transition-state theory on RPBE//r²SCAN+rVV10 gives the reaction H2S(g) → SH* + H* (dissociative adsorption) at two bonded surface atoms (bare Ge and bare Ge) on H-terminated Ge(110) except at the reaction site (1.36 nm² cell) (remark: r2SCAN+rVV10 missed its lab check on barriers) a log10 of the rate in s⁻¹ per unoccupied site for gas-phase reactant at 1 Torr crossing the barrier at 300 °C of -1.4, a log10 of the rate in s⁻¹ per unoccupied site for gas-phase reactant at 1 Torr crossing the barrier at 400 °C of -0.9 and a log10 of the rate in s⁻¹ per unoccupied site for gas-phase reactant at 1 Torr crossing the barrier at 500 °C of -0.5.
transition-state theory on HSE06-D3(BJ)//r²SCAN+rVV10 predicts that the reaction SiHCl3(g) → SiHCl2* + Cl* (dissociative adsorption; the two halves go to the two atoms of one dimer) at whichever two nearby dimer atoms give the lowest path (bare Si and bare Si) on clean Si(001)-(2×1) under +3.0% biaxial strain (2.51 nm² cell) (remark: r2SCAN+rVV10 missed its lab check on barriers; a barrierless path may exist) has a log10 of the rate in s⁻¹ per unoccupied site for gas-phase reactant at 1 Torr crossing the barrier at 400 °C of 3.6, a log10 of the rate in s⁻¹ per unoccupied site for gas-phase reactant at 1 Torr crossing the barrier at 600 °C of 3.1, a log10 of the rate in s⁻¹ per unoccupied site for gas-phase reactant at 1 Torr crossing the barrier at 800 °C of 2.8, a log10 of the rate in s⁻¹ per unoccupied site for gas-phase reactant at 1 Torr crossing the barrier at 1000 °C of 2.6, a log10 of the rate coefficient in s⁻¹ for crossing the barrier out of the adsorbed state at 400 °C of 11.3 and a log10 of the rate coefficient in s⁻¹ for crossing the barrier out of the adsorbed state at 600 °C of 11.4.
transition-state theory on RPBE//r²SCAN+rVV10 predicts that the etch step (*Ge)(*GeH)(*Si)SiH + HF(g) → (*Ge)(*GeH)SiHF + *SiH (HF breaking the Si-Si back bond) on Si$_{0.5}$Ge$_{0.5}$(100)-(2×1):H (one H per dimer atom) (at the Si that starts bonded to H at 1.49, Si at 2.36, Ge at 2.40 and Ge at 2.45 Å, whose 2.36 Å bond breaks, 1.22 nm² cell) (remark: r2SCAN+rVV10 missed its lab check on barriers; one random arrangement of the alloy) has a log10 of the forward rate per vacant site (s⁻¹) from the gas at a reactant partial pressure of 1 Torr and 25 °C of -23.9, a log10 of the forward rate per vacant site (s⁻¹) from the gas at a reactant partial pressure of 1 Torr and 250 °C of -12.2 and a log10 of the forward rate per vacant site (s⁻¹) from the gas at a reactant partial pressure of 1 Torr and 600 °C of -5.9.
transition-state theory on rev-vdW-DF2//r²SCAN+rVV10 predicts that the reaction O-SiMe3* + NH2 → O-SiMe2(CH2)* + NH3 (hydrogen abstraction by a radical; following O-H* + SiMe3(NMe2) → O-SiMe3* + HNMe2; the grafted Si is bonded to one O of the surface) on α-cristobalite SiO$_2$(101) with 4.9 single Si-OH groups per nm² (1.63 nm² cell) (remark: not checked against measurements; depends on whether the radical takes a hydrogen bond) has a log10 of the rate in s⁻¹ per unoccupied site for gas-phase reactant at 1 Torr crossing the barrier at 100 °C of 3.2, a log10 of the rate in s⁻¹ per unoccupied site for gas-phase reactant at 1 Torr crossing the barrier at 200 °C of 3.2, a log10 of the rate in s⁻¹ per unoccupied site for gas-phase reactant at 1 Torr crossing the barrier at 300 °C of 3.2, a log10 of the rate in s⁻¹ per unoccupied site for gas-phase reactant at 1 Torr crossing the barrier at 400 °C of 3.3, a log10 of the rate coefficient in s⁻¹ for crossing the barrier out of the adsorbed state at 100 °C of 8.2 and a log10 of the rate coefficient in s⁻¹ for crossing the barrier out of the adsorbed state at 200 °C of 9.2.
transition-state theory on r²SCAN+rVV10 predicts that the reaction N-SiH2I* + N → N-SiHI* + NH (hydrogen abstraction by a radical; following N-H* + SiH2I2 → N-SiH2I* + HI; the grafted Si is bonded to one NH of the surface) on β-Si$_3$N$_4$(0001) terminated with 6.0 NH$_2$ and 6.0 NH groups per nm² (1.50 nm² cell) (remark: not checked against measurements) has a log10 of the gas-surface reaction rate per available site (s⁻¹) at a reactant partial pressure of 1 Torr and 100 °C of 2.4, a log10 of the gas-surface reaction rate per available site (s⁻¹) at a reactant partial pressure of 1 Torr and 200 °C of 2.9, a log10 of the gas-surface reaction rate per available site (s⁻¹) at a reactant partial pressure of 1 Torr and 300 °C of 3.2 and a log10 of the gas-surface reaction rate per available site (s⁻¹) at a reactant partial pressure of 1 Torr and 400 °C of 3.5.